SevenNet-l3i5 (machine-learned potential) predicts that MgZrPd (P-62m, hexagonal) has a cell volume per atom of 19.3 Å³/atom.
MACE-MPA-0 (machine-learned potential) gives PtRuF₆ (P312, trigonal) a minimum optical phonon frequency ω_min at the Γ point (imaginary modes negative) of 79.98 cm⁻¹.